We ran ωB97M-V/SMD//B3LYP-D4 with no outer waters on the [Ti(C9H6NO)(OH)3(H2O)] species in an aqueous medium (distorted octahedral, singlet, ligand bound by 1 phenolic O and 1 ring N; ligand, in any protonation state: 8-hydroxyquinolinate) and found that its Wiberg bond order from Ti to the ligand's phenolic O is 0.59, its Wiberg bond order from Ti to the ligand's ring N is 0.32, its lowest Wiberg bond order from Ti to hydroxide is 0.89, its highest Wiberg bond order from Ti to hydroxide is 0.95 and its Wiberg bond order from Ti to water is 0.21. We ran ωB97M-V/SMD//B3LYP-D4 with no outer waters on the [Ti(C6H5O3)(OH)3(H2O)] species in an aqueous medium (distorted octahedral, singlet, ligand bound by 1 carbonyl O and 1 phenolic O; ligand, in any protonation state: maltolate) and found that its Wiberg bond order from Ti to the ligand's phenolic O is 0.57, its Wiberg bond order from Ti to the ligand's carbonyl O is 0.35, its lowest Wiberg bond order from Ti to hydroxide is 0.91, its highest Wiberg bond order from Ti to hydroxide is 0.94 and its Wiberg bond order from Ti to water is 0.21.